Simulation summary

wurtzite GaN with Ca on 8.33% of the cation sites and Ta on 4.17% of the cation sites (stress-free, one quasi-random Ga42Ca4Ta2N48 cell, single domain) was studied in r²SCAN (remark: not checked against measurements), where its piezoelectric tensor component e33 equals 0.93 C m⁻², its piezoelectric tensor component e31 equals -0.40 C m⁻², its piezoelectric tensor component e15 equals -0.27 C m⁻² and its effective piezoelectric stress coefficient e31,f of a clamped film equals -0.72 C m⁻².
La-substituted wurtzite GaN (8.33% cation-site substitution) ((0001) film, +2% biaxial strain, one Ga44La4N48 SQS, single-domain) was studied in GGA-PBEsol (remark: not checked against measurements), where its piezoelectric tensor component e33 equals 1.18 C m⁻², its piezoelectric tensor component e31 equals -0.30 C m⁻², its piezoelectric tensor component e15 equals -0.23 C m⁻² and its effective piezoelectric stress coefficient e31,f of a clamped film equals -0.66 C m⁻².
wurtzite GaN with 25% Mg and 12.5% Nb on the cation sublattice (unstressed single-domain crystal, disorder represented by a single Ga30Mg12Nb6N48 quasirandom cell) was studied in LDA (remark: not checked against measurements), where its piezoelectric tensor component e33 equals 1.40 C m⁻², its piezoelectric tensor component e31 equals -0.46 C m⁻², its piezoelectric tensor component e15 equals -0.28 C m⁻² and its effective piezoelectric stress coefficient e31,f of a clamped film equals -1.04 C m⁻².
wurtzite GaN with 25% Ca and 25% Si on the cation sublattice (unstressed single-domain crystal, disorder represented by a single Ga24Ca12Si12N48 quasirandom cell) was studied in LDA (remark: not checked against measurements), where its piezoelectric tensor component e33 equals 1.33 C m⁻², its piezoelectric tensor component e31 equals -0.38 C m⁻², its piezoelectric tensor component e15 equals -0.22 C m⁻² and its effective piezoelectric stress coefficient e31,f of a clamped film equals -0.96 C m⁻².
Within GGA-PBEsol, wurtzite AlN with 2.08% Li and 4.17% Ti on the cation sublattice (unstressed single-domain crystal, disorder represented by a single Al45Ti2LiN48 quasirandom cell) (remark: not checked against measurements) is found to have a piezoelectric tensor component e33 of 1.72 C m⁻², a piezoelectric tensor component e31 of -0.63 C m⁻², a piezoelectric tensor component e15 of -0.32 C m⁻² and an effective piezoelectric stress coefficient e31,f of a clamped film of -1.23 C m⁻².
wurtzite AlN with Zr on 6.25% of the cation sites and compensating vacancies on 2.08% of the cation sites ((0001) film at -2% biaxial strain, one quasi-random Al44Zr3N48 cell, single domain) was studied in r2SCAN+rVV10 (remark: not checked against measurements), where its piezoelectric tensor component e33 equals 2.02 C m⁻², its piezoelectric tensor component e31 equals -0.79 C m⁻², its piezoelectric tensor component e15 equals -0.44 C m⁻² and its effective piezoelectric stress coefficient e31,f of a clamped film equals -1.46 C m⁻².
Within LDA, polar orthorhombic (Pca21) Hf0.5Zr0.5O2 with Sr on 6.25% of the cation sites and compensating vacancies on 3.12% of the O sites ((111) film at +2% biaxial strain, one quasi-random Hf15Zr15Sr2O62 cell, single domain, axis 1 the long one and 3 along the polarization as counted from fluorite) (remark: not checked against measurements) is found to have a piezoelectric tensor component e33 of -1.28 C m⁻², a piezoelectric tensor component e31 of -0.37 C m⁻², a piezoelectric tensor component e32 of -1.98 C m⁻², a piezoelectric tensor component e15 of 0.18 C m⁻² and a piezoelectric tensor component e24 of 0.85 C m⁻².
wurtzite AlN with Ca on 8.33% of the cation sites and Zr on 8.33% of the cation sites ((0001) film at +2% biaxial strain, one quasi-random Al40Ca4Zr4N48 cell, single domain) was studied in r2SCAN+rVV10 (remark: not checked against measurements), where its piezoelectric tensor component e33 equals 2.23 C m⁻², its piezoelectric tensor component e31 equals -0.54 C m⁻², its piezoelectric tensor component e15 equals -0.22 C m⁻² and its effective piezoelectric stress coefficient e31,f of a clamped film equals -1.57 C m⁻².
Within LDA, Zn-substituted wurtzite BeO (33.3% cation-site substitution) (unstressed single-domain crystal, disorder represented by a single Be32Zn16O48 quasirandom cell) (remark: not checked against measurements) is found to have a piezoelectric tensor component e33 of 0.76 C m⁻², a piezoelectric tensor component e31 of -0.44 C m⁻², a piezoelectric tensor component e15 of -0.28 C m⁻² and an effective piezoelectric stress coefficient e31,f of a clamped film of -0.68 C m⁻².
Within HSE, polar o-HfO2 with 18.8% of the cations replaced by Yb and 4.69% of the O sites left vacant as compensation (at zero stress, single quasirandom Hf26Yb6O61 supercell without domain walls, tensor axes: 1 long axis, 3 along P (P = 0 in fluorite)) (remark: not checked against measurements; the polar phase is strongly distorted; a more distorted form of the stress-free polar phase is lower) is found to have a piezoelectric tensor component e33 of 0.20 C m⁻², a piezoelectric tensor component e31 of 0.59 C m⁻², a piezoelectric tensor component e32 of -0.12 C m⁻², a piezoelectric tensor component e15 of 0.31 C m⁻² and a piezoelectric tensor component e24 of 0.71 C m⁻².
Within LDA, polar orthorhombic (Pca21) HfO2 with Ba on 3.12% of the cation sites and compensating vacancies on 1.56% of the O sites ((001) film at -3% biaxial strain, one quasi-random Hf31BaO63 cell, single domain, axis 1 the long one and 3 along the polarization as counted from fluorite) (remark: not checked against measurements; functionals disagree widely) is found to have a piezoelectric tensor component e33 of -0.81 C m⁻².
Within r²SCAN, wurtzite GaN with hafnium substituted on 18.8% of cation sites and a compensating cation-vacancy concentration of 6.25% of cation sites (unstressed single-domain crystal, disorder represented by a single Ga36Hf9N48 quasirandom cell) (remark: not checked against measurements; functionals disagree widely) is found to have a piezoelectric tensor component e33 of 0.93 C m⁻².
Within r2SCAN+rVV10, B-substituted wurtzite AlN (20.8% cation-site substitution) (unstressed single-domain crystal, disorder represented by a single Al38B10N48 quasirandom cell) (remark: not checked against measurements) is found to have a piezoelectric tensor component e33 of 0.97 C m⁻², a piezoelectric tensor component e31 of -0.36 C m⁻², a piezoelectric tensor component e15 of -0.12 C m⁻² and an effective piezoelectric stress coefficient e31,f of a clamped film of -0.66 C m⁻².
polar orthorhombic (Pca21) ZrO2 with Sn on 3.12% of the cation sites (stress-free, one quasi-random Zr31SnO64 cell, single domain, axis 1 the long one and 3 along the polarization as counted from fluorite) was studied in r2SCAN+rVV10 (remark: not checked against measurements), where its piezoelectric tensor component e33 equals -1.83 C m⁻², its piezoelectric tensor component e31 equals -2.00 C m⁻², its piezoelectric tensor component e32 equals -2.01 C m⁻², its piezoelectric tensor component e15 equals -0.31 C m⁻² and its piezoelectric tensor component e24 equals 0.68 C m⁻².
polar orthorhombic (Pca21) Hf0.5Zr0.5O2 with Mg on 6.25% of the cation sites and compensating vacancies on 3.12% of the O sites ((001) film at +2% biaxial strain, one quasi-random Hf15Zr15Mg2O62 cell, single domain, axis 1 the long one and 3 along the polarization as counted from fluorite) was studied in GGA-PBEsol (remark: not checked against measurements), where its piezoelectric tensor component e33 equals -1.38 C m⁻², its piezoelectric tensor component e31 equals -1.94 C m⁻², its piezoelectric tensor component e32 equals -1.41 C m⁻², its piezoelectric tensor component e15 equals -0.28 C m⁻² and its piezoelectric tensor component e24 equals 0.56 C m⁻².
Within LDA, wurtzite AlN with 4.17% Be and 4.17% Zr on the cation sublattice (unstressed single-domain crystal, disorder represented by a single Al44Be2Zr2N48 quasirandom cell) (remark: not checked against measurements) is found to have a piezoelectric tensor component e33 of 1.82 C m⁻², a piezoelectric tensor component e31 of -0.67 C m⁻², a piezoelectric tensor component e15 of -0.35 C m⁻² and an effective piezoelectric stress coefficient e31,f of a clamped film of -1.32 C m⁻².
polar orthorhombic (Pca21) Hf0.5Zr0.5O2 with La on 3.12% of the cation sites, Gd on 3.12% of the cation sites and compensating vacancies on 1.56% of the O sites (stress-free, one quasi-random Hf15Zr15LaGdO63 cell, single domain, axis 1 the long one and 3 along the polarization as counted from fluorite) was studied in r²SCAN (remark: not checked against measurements), where its piezoelectric tensor component e33 equals -1.43 C m⁻², its piezoelectric tensor component e31 equals -1.68 C m⁻², its piezoelectric tensor component e32 equals -1.74 C m⁻², its piezoelectric tensor component e15 equals -0.27 C m⁻² and its piezoelectric tensor component e24 equals 0.63 C m⁻².
polar o-HfO2 with 12.5% of the cations replaced by La and 3.12% of the O sites left vacant as compensation (one Hf28La4O62 quasi-random supercell as a single-domain (001) film, equibiaxial strain of 0%, Voigt axes set with 1 on the long axis and 3 on the polarization vector counted from the fluorite structure) was studied in r²SCAN (remark: not checked against measurements), where its piezoelectric tensor component e33 equals -0.64 C m⁻², its piezoelectric tensor component e31 equals -1.36 C m⁻², its piezoelectric tensor component e32 equals -1.33 C m⁻², its piezoelectric tensor component e15 equals -0.16 C m⁻² and its piezoelectric tensor component e24 equals 0.47 C m⁻².
Within r²SCAN, wurtzite GaN with 8.33% Ca and 8.33% Zr on the cation sublattice ((0001) film, 0% biaxial strain, one Ga40Ca4Zr4N48 SQS, single-domain) (remark: not checked against measurements) is found to have a piezoelectric tensor component e33 of 1.07 C m⁻², a piezoelectric tensor component e31 of -0.44 C m⁻², a piezoelectric tensor component e15 of -0.30 C m⁻² and an effective piezoelectric stress coefficient e31,f of a clamped film of -0.82 C m⁻².
Within r²SCAN, polar orthorhombic ZrO2 (space group Pca2_1) with 3.12% of the cations replaced by Sr and 3.12% by Mo (at zero stress, single quasirandom Zr30SrMoO64 supercell without domain walls, tensor axes: 1 long axis, 3 along P (P = 0 in fluorite)) (remark: not checked against measurements) is found to have a piezoelectric tensor component e33 of -2.29 C m⁻², a piezoelectric tensor component e31 of -3.77 C m⁻², a piezoelectric tensor component e32 of -2.65 C m⁻², a piezoelectric tensor component e15 of -0.49 C m⁻² and a piezoelectric tensor component e24 of 0.75 C m⁻².
Ga-substituted wurtzite Al0.75Sc0.25N (16.7% cation-site substitution) ((0001) film, -3% biaxial strain, one Al28Sc12Ga8N48 SQS, single-domain) was studied in GGA-PBEsol (remark: not checked against measurements), where its piezoelectric tensor component e33 equals 1.22 C m⁻², its piezoelectric tensor component e31 equals -0.77 C m⁻², its piezoelectric tensor component e15 equals -0.51 C m⁻² and its effective piezoelectric stress coefficient e31,f of a clamped film equals -1.28 C m⁻².
wurtzite GaN:Mg (6.25% of cation sites) with compensating N vacancies (2.08% of N sites) (unstressed single-domain crystal, disorder represented by a single Ga45Mg3N47 quasirandom cell) was studied in r2SCAN+rVV10 (remark: not checked against measurements), where its piezoelectric tensor component e33 equals 0.86 C m⁻², its piezoelectric tensor component e31 equals -0.48 C m⁻², its piezoelectric tensor component e15 equals -0.32 C m⁻² and its effective piezoelectric stress coefficient e31,f of a clamped film equals -0.71 C m⁻².
Ga-substituted wurtzite Al0.75Sc0.25N (25% cation-site substitution) (unstressed single-domain crystal, disorder represented by a single Al24Sc12Ga12N48 quasirandom cell) was studied in r2SCAN+rVV10 (remark: not checked against measurements), where its piezoelectric tensor component e33 equals 1.92 C m⁻², its piezoelectric tensor component e31 equals -0.65 C m⁻², its piezoelectric tensor component e15 equals -0.29 C m⁻² and its effective piezoelectric stress coefficient e31,f of a clamped film equals -1.57 C m⁻².
polar orthorhombic (space group No. 29) ZrO2 co-substituted with Al (3.12% of cation sites) and Sc (3.12% of cation sites) plus compensating O-site vacancies (1.56% of O sites) (at zero stress, single quasirandom Zr30AlScO63 supercell without domain walls, tensor axes: 1 long axis, 3 along P (P = 0 in fluorite)) was studied in GGA-PBEsol (remark: not checked against measurements), where its piezoelectric tensor component e33 equals -1.52 C m⁻², its piezoelectric tensor component e31 equals -1.55 C m⁻², its piezoelectric tensor component e32 equals -1.67 C m⁻², its piezoelectric tensor component e15 equals -0.34 C m⁻² and its piezoelectric tensor component e24 equals 0.78 C m⁻².
Within r²SCAN, Y-substituted wurtzite Al0.75Sc0.25N (16.7% cation-site substitution) ((0001) film, -1% biaxial strain, one Al28Sc12Y8N48 SQS, single-domain) (remark: not checked against measurements) is found to have a piezoelectric tensor component e33 of 2.18 C m⁻², a piezoelectric tensor component e31 of -0.76 C m⁻², a piezoelectric tensor component e15 of -0.37 C m⁻² and an effective piezoelectric stress coefficient e31,f of a clamped film of -2.08 C m⁻².
Within LDA, wurtzite GaN with 16.7% Be and 16.7% Ti on the cation sublattice (unstressed single-domain crystal, disorder represented by a single Ga32Be8Ti8N48 quasirandom cell) (remark: not checked against measurements) is found to have a piezoelectric tensor component e33 of 1.40 C m⁻², a piezoelectric tensor component e31 of -0.40 C m⁻², a piezoelectric tensor component e15 of -0.18 C m⁻² and an effective piezoelectric stress coefficient e31,f of a clamped film of -0.93 C m⁻².
Within r²SCAN, polar o-HfO2 with 9.38% of the cations replaced by Cd and 4.69% of the O sites left vacant as compensation (at zero stress, single quasirandom Hf29Cd3O61 supercell without domain walls, tensor axes: 1 long axis, 3 along P (P = 0 in fluorite)) (remark: not checked against measurements) is found to have a piezoelectric tensor component e33 of -0.98 C m⁻², a piezoelectric tensor component e31 of -0.10 C m⁻², a piezoelectric tensor component e32 of -1.55 C m⁻², a piezoelectric tensor component e15 of 0.53 C m⁻² and a piezoelectric tensor component e24 of 0.69 C m⁻².
polar o-HfO2 with 3.12% of the cations replaced by Sr and 1.56% of the O sites left vacant as compensation (one Hf31SrO63 quasi-random supercell as a single-domain (001) film, equibiaxial strain of -3%, Voigt axes set with 1 on the long axis and 3 on the polarization vector counted from the fluorite structure) was studied in r²SCAN (remark: not checked against measurements; functionals disagree widely), where its piezoelectric tensor component e33 equals -0.41 C m⁻².
Mg-substituted wurtzite ZnO (33.3% cation-site substitution) ((0001) film, +3% biaxial strain, one Zn32Mg16O48 SQS, single-domain) was studied in r²SCAN (remark: not checked against measurements), where its piezoelectric tensor component e33 equals 2.10 C m⁻², its piezoelectric tensor component e31 equals -0.50 C m⁻², its piezoelectric tensor component e15 equals -0.33 C m⁻² and its effective piezoelectric stress coefficient e31,f of a clamped film equals -2.27 C m⁻².
polar orthorhombic (Pca21) HfO2 with Co on 6.25% of the cation sites and compensating vacancies on 3.12% of the O sites (stress-free, one quasi-random Hf30Co2O62 cell, single domain, axis 1 the long one and 3 along the polarization as counted from fluorite) was studied in HSE (remark: not checked against measurements), where its piezoelectric tensor component e33 equals -1.08 C m⁻², its piezoelectric tensor component e31 equals -1.73 C m⁻², its piezoelectric tensor component e32 equals -1.42 C m⁻², its piezoelectric tensor component e15 equals -0.30 C m⁻² and its piezoelectric tensor component e24 equals 0.42 C m⁻².
Within r²SCAN, wurtzite AlN with Be on 12.5% of the cation sites and Ge on 12.5% of the cation sites (stress-free, one quasi-random Al36Be6Ge6N48 cell, single domain) (remark: not checked against measurements) is found to have a piezoelectric tensor component e33 of 1.21 C m⁻², a piezoelectric tensor component e31 of -0.47 C m⁻², a piezoelectric tensor component e15 of -0.25 C m⁻² and an effective piezoelectric stress coefficient e31,f of a clamped film of -0.79 C m⁻².
Within r2SCAN+rVV10, Sc-substituted wurtzite AlN (41.7% cation-site substitution) ((0001) film, -2% biaxial strain, one Al28Sc20N48 SQS, single-domain) (remark: not checked against measurements) is found to have a piezoelectric tensor component e33 of 2.01 C m⁻², a piezoelectric tensor component e31 of -0.77 C m⁻², a piezoelectric tensor component e15 of -0.36 C m⁻² and an effective piezoelectric stress coefficient e31,f of a clamped film of -2.02 C m⁻².